DFT results

Crystal & Functional & Remark & Refractive index at 1550 nm \\
\hline
glassy Sn$_{15}$Ge$_{19}$Te$_{66}$ & r²SCAN with HSE06's shift & a learned potential made the glass & 4.731 \\